First-principles data

| compound | symmetry | theory | remark | ΔH$_{mix}$ relative to ZrC (Fm$\bar{3}$m) and HfC (Fm$\bar{3}$m) [meV/atom] |
|---|---|---|---|---|
| Hf3ZrC4 | Pm-3m | DFT (LDA) | doubtful: it includes the strain energy of another functional's geometry | 4.681 |